Calculated properties

## amorphous SiO2 surface with an OH density of 4.1 nm⁻², reaction O-H* + O-Co(C5H5)* → (O)2Co* + CpH (later ligand exchange; following O-H* + CoCp2 → O-Co(C5H5)* + CpH; the grafted Co is bonded to one O and one OH of the surface), slab model with a 1.45 nm² lateral cell
ωB97M-V//r²SCAN+rVV10 results
remark: r2SCAN+rVV10 missed its lab check on barriers; a spin crossing wasn't calculated; one patch of a glass that a learned potential made
activation barrier: 0.95 eV
reverse barrier (from the adsorbed products): 0.58 eV
overall barrier (largest rise from any state to a later one, desorption included): 1.49 eV

## clean Si(001)-2×1, with its top layer of Ge, reaction Si2H6(g) → SiH3* + SiH3* (dissociative adsorption; the two halves go to neighbouring atoms of two dimers in one row) at whichever two nearby dimer atoms give the lowest path (bare Ge and bare Ge), 2.36 nm² cell
rev-vdW-DF2//r²SCAN+rVV10 results
remark: r2SCAN+rVV10 missed its lab check on barriers; a lower path may exist
activation barrier (from the adsorbed state): 0.97 eV
transition-state energy (relative to the separated reactants): 0.46 eV
reverse barrier: 1.96 eV
overall barrier (largest rise from any state to a later one): 0.97 eV